First-principles data

Formula  Symmetry  System  Theory  Remark  Result
gaseous ZnCpMe  -  name: (cyclopentadienyl)(methyl)zinc  ωB97M-V//ωB97X-D3(BJ)  not checked against measurements; the ion is at best metastable  EA_ad (rearranged anion structure) -0.25 eV; VDE of the anion after isomerisation 0.87 eV
reaction MoCpN* → MoN* + (Cp)* on Mo(110)  -  -  optB88-vdW//rev-vdW-DF2  the same calculation in rev-vdW-DF2 missed its lab check  forward activation barrier from the adsorbed reactant 0.86 eV
cobalt monosilicide (CoSi)  P2_13  free-standing [110] NW (diameter 1 nm), 46-atom Co23Si23 repeat unit  RPBE on rescaled r2SCAN geometries  this method missed its lab check on elements' work functions  WF 4.45 eV
a shorted capacitor of wurtzite AlN (0001) between Rh(110) electrodes  -  8 cation planes thick, fcc Rh strained to fit the film, abrupt single-domain model, planes counted from the interface that the polarization points away from  r2SCAN+rVV10  not checked against measurements  electronic density of states D(EF) in cation layer 7 0.0057 per eV per cation; electronic density of states D(EF) in cation layer 8 0.014 per eV per cation
amorphous mixed oxide of indium, gallium and zinc in the atomic proportions 3:2:1  -  O atom (bonded to 1 In, 1 Ga and 1 Zn; 2.81 Å from the defect) at interstitial H (charge -1; as H on metal; nearest metals In at 1.9 Å, In at 1.9 Å, Zn at 2.7 Å, In at 3.2 Å and In at 3.3 Å)  r2SCAN  not checked against measurements; a learned potential made the glass; usually not the lowest form at this charge; without the cell's charged background, about 0.2 eV higher per unit of positive charge; with the core hole its sign may differ  initial-state contribution to the O 1s binding energy shift from the average over O atoms in the defect-free film -0.37 eV; initial-state O 1s core-level binding energy shift relative to the same atom in the defect-free structure -0.13 eV
solid Hf(C14H24N)(C7H7) (C14H24N has SMILES Cc1c(C(C)(C)C)[n-]c(C(C)(C)C)c1C, C7H7 has SMILES C1=CC=C[CH-]C=C1)  -  molecular crystal, space group P212121, 4 formula units per primitive cell, hypothetical packing copied from the Zr analogue  r2SCAN+rVV10//rev-vdW-DF2  the same calculation in rev-vdW-DF2 missed its lab check on differences between like compounds  static sublimation energy without vibrational contributions 133.4 kJ mol⁻¹; Δ_subH at 298 K (approximated by static Δ_subE − 2RT) 128.5 kJ mol⁻¹
corundum (aluminum(III) oxide)  -  P_Al center, total spin moment of 0 μB in the 0 charge state and 1 μB in the -1 charge state  HISS  such values missed their lab check  Franck-Condon photoionization energy for electron release from charge -1 5.35 eV; vertical luminescence energy for valence-band hole capture, initial defect charge -1 4.09 eV
SiClOH on Si-terminated tetragonal MoSi2(112)  -  -  r2SCAN+rVV10//rev-vdW-DF2  the same calculation in rev-vdW-DF2 missed its lab check  energy of formation from H2O(g), SiH4(g), HCl(g) and H2(g) -2.38 eV